r²SCAN+U run on NiGaVO5 (C2/c) finished: mass per unit volume = 4.61 g/cm3
HSE06 with spin-orbit coupling run on alpha-CsPbI3 (Pm-3m) finished: theoretical energy band gap = 0.40 eV
r2SCAN run on zinc gallium tin arsenide ZnGa₂SnAs₄ (I4̄2m, no. 121) finished: volume = 24.0 Å³ per atom
a search for other structures (r²SCAN+rVV10, from learned potentials' guesses) run on ordered CuSe₀.₅S₁.₅ (Pm, no. 6) finished: energy above this phase of the most stable alternative polymorph from a structure search = -1 meV per atom
r2SCAN run on CePdGe2 (Cmcm) finished: magnetic moment per atom = 0.00 μ_B/atom
r2SCAN run on cesium osmium oxide Cs₂OsO₄ (Amm2, no. 38) finished: ΔH_f = -1.54 eV per atom
r2SCAN run on Lu₂YMg₃ intermetallic (P3̄m1, no. 164) finished: mass per unit volume = 5.37 g/cm3, E_hull (compound itself excluded from the hull) = 1 meV per atom, energy of cohesion = 3.05 eV per atom, electronic DOS g(E_F) = 1.05 per eV per atom
the Bethe-Salpeter equation (on r²SCAN's bands) run on Ba2(SeO3)(SeO4) (P21/c) finished: E_b^BSE (lowest singlet exciton) = 1.065 eV, E(first bright exciton) − E(S_1) = 0.000 meV, energy difference ΔE between the first non-dark singlet state and the lowest singlet state = 0.000 meV, total oscillator strength of the first bright excitonic transition = 0.14 per nm³, oscillator strength of the first bright exciton along its strongest polarization direction = 0.4 per nm³, E(S_1) − E(T_1) = 816.3 meV
r²SCAN+rVV10 run on BeB2O4 (P2/c) finished: ΔH_f = -2.67 eV per atom
r2SCAN run on barium copper scandium selenide BaCuScSe₃ (Cmcm, no. 63) finished: r2SCAN high-frequency relative permittivity = 7.70
PBE run on MnCo2B (Pnma), transition: Curie finished: energy cost of spin disorder = 69 meV per spin, ratio of spin-disordered to spin-ordered local moment magnitude = 77 %, change in pressure from ordered to disordered local moments = -2.6 GPa
r²SCAN+D4 run on bismuth antimonide (Cmc2₁, no. 36) finished: ΔH_f = 0.02 eV per atom